Calculations on wurtzite Zn0.67Mg0.33O with Al on 4.17% of the cation sites and compensating vacancies on 2.08% of the cation sites (stress-free, one quasi-random Zn29Mg16Al2O48 cell, uniform polarization reversal through the layered hexagonal structure) with LDA (remark: the same calculation in r2SCAN+rVV10 missed its lab check; real films switch at far lower fields) yield an intrinsic coercive field from the path's steepest slope (forward) of 10.9 MV/cm and an intrinsic coercive field from the path's steepest slope (backward) of 9.6 MV/cm.